Calculated properties

| crystal | space group | system | functional | remark | result |
|---|---|---|---|---|---|
| zinc-blende InP | F-43m | Na on In's site, net spin 1 μB at charge -1 and 0 μB at charge -2 | HISS | such values missed their lab check | vertical emission energy for radiative electron capture at charge state -1 0.64 eV; vertical photoionisation energy for hole release from charge state -1 1.09 eV |
| α-alumina | #167 | point defect Ta$_\text{Al}$, N↑ − N↓ equivalent to 1 μB at q = -3 and 0 μB at q = -4, higher-lying local minimum at q = -3 | HISS | one charge is never the lowest (negative U); an unsure charge correction; such values missed their lab check | vertical emission energy for radiative electron capture at charge state -3 0.47 eV; vertical absorption energy for exciting an electron from the defect at charge -4 to the conduction band 2.92 eV; vertical emission energy for radiative hole capture at charge state -4 6.53 eV; vertical photoionisation energy for hole release from charge state -3 8.98 eV |
| 3C-gallium phosphide | - | point defect Ni$_\text{Ga}$, net magnetization 3 μB (q = 0), 2 μB (q = -1) | DFT (r2SCAN) | such energies were too low in their lab check | vertical emission energy for radiative electron capture at charge state 0 1.25 eV; vertical absorption energy for exciting an electron from the defect at charge -1 to the conduction band 1.54 eV; vertical emission energy for radiative hole capture at charge state -1 0.30 eV; vertical photoionisation energy for hole release from charge state 0 0.60 eV |
| monoclinic HfO2 | P21/c | C on O's site next to Sn on Hf's site, on the O site with 3 Hf neighbours at a mean 2.08 Å, net spin 0 μB at charge +2 and 1 μB at charge +1, in a metastable form at charge +1 | DD-r²SCAN | it has rearranged away from the named sites; one charge is never the lowest (negative U); the host also self-traps holes; such values missed their lab check | vertical emission energy for radiative hole capture at charge state +1 3.88 eV; vertical photoionisation energy for hole release from charge state +2 6.15 eV |
| β-gallium oxide | - | point defect Be$_\text{Ga}$, 4-coordinate Ga site, mean Ga–O bond length 1.84 Å, spin-only moments 1 μB (charge 0) and 0 μB (charge -1) | hybrid DFT (HSE06) | the host also self-traps holes; such energies were too low in their lab check | vertical emission energy for radiative hole capture at charge state -1 0.05 eV; vertical photoionisation energy for hole release from charge state 0 2.79 eV |
| hexagonal lanthanum oxide | #164 | point defect C$_\text{La}$, net magnetization 2 μB (q = +3), 1 μB (q = +2) | hybrid DFT (HSE06) | the same atoms are lower as another defect; such energies were too low in their lab check | vertical emission energy for radiative electron capture at charge state +3 3.56 eV |
| c-silicon | - | Al$_\text{Si}$–Ni$_\text{i}$, net magnetization 1 μB (q = 0), 0 μB (q = -1) | DFT (r2SCAN) | such energies were too low in their lab check | vertical emission energy for radiative electron capture at charge state 0 0.28 eV; vertical absorption energy for exciting an electron from the defect at charge -1 to the conduction band 0.47 eV; vertical emission energy for radiative hole capture at charge state -1 0.31 eV; vertical photoionisation energy for hole release from charge state 0 0.49 eV |
| diamond (carbon) | - | B$_\text{C}$–V$_\text{C}$, net magnetization 1 μB (q = 0), 2 μB (q = -1) | HISS | such values missed their lab check | vertical emission energy for radiative electron capture at charge state 0 3.69 eV; vertical absorption energy for exciting an electron from the defect at charge -1 to the conduction band 4.07 eV; vertical emission energy for radiative hole capture at charge state -1 1.95 eV; vertical photoionisation energy for hole release from charge state 0 2.33 eV |
| β-silicon nitride | #176 | C$_\text{Si}$–Hf$_\text{Si}$, net magnetization 1 μB (q = -1), 0 μB (q = -2) | HISS | it has rearranged away from the named sites; such values missed their lab check | vertical emission energy for radiative electron capture at charge state -1 0.24 eV; vertical absorption energy for exciting an electron from the defect at charge -2 to the conduction band 5.45 eV; vertical emission energy for radiative hole capture at charge state -2 1.17 eV; vertical photoionisation energy for hole release from charge state -1 6.38 eV |
| alpha-quartz silica | - | N$_\text{O}$–H$_\text{i}$, net magnetization 1 μB (q = +1), 0 μB (q = 0) | DFT (r2SCAN) | such energies were too low in their lab check | vertical emission energy for radiative electron capture at charge state +1 4.87 eV; vertical photoionisation energy for hole release from charge state +1 1.74 eV |
| cubic boron nitride (BN) | #216 | point defect V$_\text{B}$, net magnetization 1 μB (q = -2), 0 μB (q = -3) | DFT (r2SCAN) | such energies were too low in their lab check | vertical emission energy for radiative electron capture at charge state -2 1.50 eV; vertical absorption energy for exciting an electron from the defect at charge -3 to the conduction band 2.32 eV; vertical emission energy for radiative hole capture at charge state -3 2.67 eV; vertical photoionisation energy for hole release from charge state -2 3.50 eV |
| orthorhombic disilicon dinitride oxide (Si$_{2}$N$_{2}$O) | #36 | point defect C$_\text{N}$, net magnetization 1 μB (q = 0), 0 μB (q = -1) | hybrid DFT (HSE06) | such energies were too low in their lab check | vertical emission energy for radiative electron capture at charge state 0 2.96 eV; vertical absorption energy for exciting an electron from the defect at charge -1 to the conduction band 4.89 eV; vertical emission energy for radiative hole capture at charge state -1 1.70 eV; vertical photoionisation energy for hole release from charge state 0 3.64 eV |
| wurtzite GaN | P63mc | P on N's site next to interstitial F, net spin 0 μB at charge +3 and 1 μB at charge +2, in a metastable form at charge +3 | HISS | it has rearranged away from the named sites; one charge is never the lowest (negative U); such values missed their lab check | vertical emission energy for radiative electron capture at charge state +3 2.97 eV; vertical photoionisation energy for hole release from charge state +3 1.09 eV |
| 4H-silicon carbide | - | O$_\text{C}$–H$_\text{i}$, C(h) site, total magnetization 0 μ_B (q = +3) and 1 μ_B (q = +2) | hybrid DFT (HSE06) | one charge is never the lowest (negative U); the pair isn't bound at some charges; such energies were too low in their lab check | vertical emission energy for radiative electron capture at charge state +3 1.02 eV; vertical absorption energy for exciting an electron from the defect at charge +2 to the conduction band 2.61 eV; vertical emission energy for radiative hole capture at charge state +2 0.53 eV; vertical photoionisation energy for hole release from charge state +3 2.12 eV |
| ordered Hf$_{0.5}$Zr$_{0.5}$O$_{2}$ | #7 | La$_\text{Zr}$–V$_\text{O}$, at an O site coordinated by 1 Hf and 2 Zr (mean distance 2.11 Å), magnetic moment 1 μB in charge state 0 and 0 μB in charge state -1 | DD-r²SCAN | such values missed their lab check | vertical emission energy for radiative electron capture at charge state 0 0.51 eV; vertical absorption energy for exciting an electron from the defect at charge -1 to the conduction band 2.20 eV |
| wurtzite AlN | P63mc | Ge on Al's site next to a vacancy of N, net spin 0 μB at charge +2 and 1 μB at charge +1 | hybrid DFT (HSE06) | such energies were too low in their lab check | vertical emission energy for radiative electron capture at charge state +2 1.56 eV; vertical absorption energy for exciting an electron from the defect at charge +1 to the conduction band 3.52 eV; vertical emission energy for radiative hole capture at charge state +1 2.07 eV; vertical photoionisation energy for hole release from charge state +2 4.04 eV |
| tetragonal germanium dioxide | - | point defect Hg$_\text{Ge}$, net magnetization 0 μB (q = +2), 1 μB (q = +1) | hybrid DFT (HSE06) | such energies were too low in their lab check | vertical emission energy for radiative electron capture at charge state +2 2.83 eV; vertical photoionisation energy for hole release from charge state +2 0.94 eV |
| monoclinic ZrO2 | P21/c | Ga on Zr's site, net spin 2 μB at charge +1 and 1 μB at charge 0, in a metastable form at charge 0 | DFT (r2SCAN) | the same atoms are lower as another defect; such energies were too low in their lab check | vertical emission energy for radiative electron capture at charge state +1 3.12 eV |
| zinc-blende ZnTe | - | point defect Sb$_\text{Zn}$, net magnetization 0 μB (q = +1), 1 μB (q = 0) | DD-r²SCAN | such values missed their lab check | vertical emission energy for radiative electron capture at charge state +1 0.32 eV; vertical absorption energy for exciting an electron from the defect at charge 0 to the conduction band 1.78 eV; vertical emission energy for radiative hole capture at charge state 0 0.71 eV; vertical photoionisation energy for hole release from charge state +1 2.17 eV |
| bixbyite In2O3 | Ia-3 | Te on O's site, net spin 0 μB at charge +6 and 1 μB at charge +5, in a metastable form at charge +6 | HISS | it has rearranged away from the named sites; a lower state was found; one charge is never the lowest (negative U); an unsure charge correction; the host also self-traps holes; such values missed their lab check | vertical emission energy for radiative hole capture at charge state +5 0.11 eV |
| HfSiO4 | I41/amd | Cu on Hf's site, net spin 1 μB at charge -2 and 0 μB at charge -3 | DD-r²SCAN | such values missed their lab check | vertical emission energy for radiative electron capture at charge state -2 1.21 eV; vertical absorption energy for exciting an electron from the defect at charge -3 to the conduction band 3.34 eV; vertical emission energy for radiative hole capture at charge state -3 5.24 eV; vertical photoionisation energy for hole release from charge state -2 7.38 eV |
| rutile TiO2 | P42/mnm | Ga on Ti's site, net spin 2 μB at charge +1 and 1 μB at charge 0 | hybrid DFT (HSE06) | depends on the cell's size; such energies were too low in their lab check | vertical emission energy for radiative electron capture at charge state +1 1.75 eV |
| ZrSiO4 | I41/amd | interstitial H, net spin 1 μB at charge 0 and 0 μB at charge -1, in a metastable form at charge 0 | HISS | one charge is never the lowest (negative U); such values missed their lab check | vertical emission energy for radiative electron capture at charge state 0 0.58 eV; vertical absorption energy for exciting an electron from the defect at charge -1 to the conduction band 5.58 eV; vertical emission energy for radiative hole capture at charge state -1 1.83 eV; vertical photoionisation energy for hole release from charge state 0 6.83 eV |
| zinc-blende Si$_{0.5}$Ge$_{0.5}$ | - | V$_\text{Si}$–O$_\text{i}$, alloy with ordered site occupancy, spin-only moment 0 μ_B at charge state 0, 1 μ_B at charge state -1 | DFT (r2SCAN) | the same atoms are lower as another defect; such energies were too low in their lab check | vertical emission energy for radiative electron capture at charge state 0 0.35 eV; vertical absorption energy for exciting an electron from the defect at charge -1 to the conduction band 0.52 eV; vertical emission energy for radiative hole capture at charge state -1 0.25 eV; vertical photoionisation energy for hole release from charge state 0 0.42 eV |
| cubic Y2O3 | Ia-3 | Mn on Y's site, on the Y site with 6 O neighbours at a mean 2.28 Å, net spin 4 μB at charge 0 and 5 μB at charge -1 | hybrid DFT (HSE06) | such energies were too low in their lab check | vertical emission energy for radiative electron capture at charge state 0 1.12 eV; vertical absorption energy for exciting an electron from the defect at charge -1 to the conduction band 4.61 eV |
| B4 zinc oxide | - | point defect P$_\text{O}$, net magnetization 1 μB (q = +4), 0 μB (q = +3) | hybrid DFT (HSE06) | it has rearranged away from the named sites; one charge is never the lowest (negative U); the same atoms are lower as another defect; an unsure charge correction; such energies were too low in their lab check | vertical emission energy for radiative electron capture at charge state +4 0.59 eV; vertical photoionisation energy for hole release from charge state +4 1.95 eV |
| zinc-blende CdTe | F-43m | Os on Cd's site, net spin 1 μB at charge +1 and 2 μB at charge 0 | DFT (r2SCAN) | the spin is unsure; such energies were too low in their lab check | vertical emission energy for radiative electron capture at charge state +1 0.21 eV; vertical absorption energy for exciting an electron from the defect at charge 0 to the conduction band 0.64 eV; vertical emission energy for radiative hole capture at charge state 0 0.53 eV; vertical photoionisation energy for hole release from charge state +1 0.96 eV |
| InGaZnO4 | P2/m | vacancy of In next to interstitial H, with its cations ordered, on the In site with 6 O neighbours at a mean 2.19 Å, net spin 1 μB at charge -1 and 0 μB at charge -2 | DD-r²SCAN | such values missed their lab check | vertical emission energy for radiative electron capture at charge state -1 0.84 eV; vertical absorption energy for exciting an electron from the defect at charge -2 to the conduction band 3.30 eV; vertical emission energy for radiative hole capture at charge state -2 0.78 eV; vertical photoionisation energy for hole release from charge state -1 3.24 eV |